With DFT-r2SCAN, we obtain for lithium at the titanium position in tausonite (SrTiO3) (remark: this charge state isn't settled) a local magnetic moment on the Li atom in charge state 0, within its PAW sphere of 0.00 μB.